Computed values

r2SCAN gives Cr23C6-type Fe23B6 in Fm-3m a net moment of 1.98 μB/atom.